Calculations on TiTaN2 in P-6m2 with PET-OMat-S (machine-learned potential) yield an isotropic shear modulus μ (Hill approximation) of 148.2 GPa, a modulus of elasticity (Hill average) of 381.6 GPa, an elastic tensor component C11 of 561.5 GPa, an elastic tensor component C12 of 195.1 GPa, an elastic tensor component C13 of 152.4 GPa and an elastic tensor component C33 of 570.4 GPa.
Calculations on cubic cesium calcium tribromide with PBE yield a cell volume per atom of 39 Å³ per atom.
With r²SCAN, we obtain for B2 RuGa (at 6 gigapascals) a ρ(300 K) of 9 μΩ·cm.
With PBEsol, we obtain for Au2CuIn in P3m1 an average band velocity magnitude at EF of 9.682 10⁵ m/s, an isotropic shear modulus μ (Hill approximation) of 20.42 GPa, a modulus of elasticity (Hill average) of 58.02 GPa, an elastic tensor component C11 of 129.0 GPa, an elastic tensor component C12 of 108.8 GPa and an elastic tensor component C13 of 115.8 GPa.
Calculations on Cd2SSe in P-4m2 with PBEsol (remark: without LO-TO splitting) yield an ω_max(Γ) of 251 1/cm.
With PBEsol, we obtain for L12 YIn3 (at 6 gigapascals) a lattice constant a of 4.448 Å, a density of 8.176 g/cc, a mean nearest-neighbour distance of 3.145 Å, a minimum distance from In to its nearest neighbors of 3.145 Å, a first-shell In bond distance (max.) of 3.145 Å and a dilatation ΔV/V of -7.510 %. In the lab, YIn3 (Pm-3m) at ambient pressure shows a = 4.594 Å (300 K, X-ray diffraction).
With PBEsol on HSE06 bands + spin-orbit coupling, we obtain for zincblende zinc(II) sulfide in F-43m ((001) in-plane biaxial strain of -1.2%) a directionally averaged electron mobility at 300 K of 469.8 cm2/V·s, an average electron mobility μe parallel to the strain plane at 300 K of 468.8 cm2/V·s, an electron mobility perpendicular to the strained plane at 300 K of 471.7 cm2/V·s, a one-third of the trace of the hole mobility tensor at 300 K of 58.61 cm2/V·s, an average hole mobility in the strained plane at 300 K of 60.37 cm2/V·s and a hole mobility μh normal to the plane of strain at 300 K of 55.08 cm2/V·s. Measurements on ZnS (cubic, -43m, F-43m) find an electron mobility of 165 cm²/(V s) (300 K, undoped). Measurements on unstrained ZnS (β, zincblende, F-43m) find a hole mobility of 10 cm²/(V s).
With PBEsol, we obtain for Y3LuNi4Sb4 in P-43m an isotropic shear modulus μ (Hill approximation) of 63.33 GPa, a modulus of elasticity (Hill average) of 157.6 GPa, a highest Γ-point phonon frequency of the simulation cell of 211.8 1/cm, an enthalpy of mixing ΔH_mix from the F-43m end members LuNiSb and YNiSb of 1.58 meV/atom, a Poisson's ratio from the Hill-averaged bulk and shear moduli of 0.244 and an isotropic aggregate VP of 4.862 km s⁻¹.